Calculated properties

[DFT-PBEsol] NiGdO3 (Pnma), (100) facet, slab thickness = 5.5 Å: maximum local spin moment = 6.839 Bohr magnetons